Simulation summary

When the aqueous cleavage of the Si-O bond of Si(CH3)(OH)2-OSiH3 (a cluster model of a low-k organosilicate) by H2SO4 (3 further explicit waters, etchant at 1 mol/L, its parts already together, associative path) is calculated with r2SCAN-D4/SMD//B3LYP-D4 (remark: this method missed its lab check), the Gibbs energy of the reactant complex relative to the separated reactants (25 °C) is 6.9 kJ/mol, the Gibbs energy of the first transition state relative to the separated reactants (Si-O forms and H transfer, 25 °C) is 62.6 kJ/mol, the Gibbs energy of the intermediate relative to the separated reactants (adduct, 25 °C) is 56.3 kJ/mol, the Gibbs energy of the second transition state relative to the separated reactants (Si-O breaks and H transfer, 25 °C) is 78.3 kJ/mol and the Gibbs energy of the product complex relative to the separated reactants (25 °C) is 29.3 kJ/mol.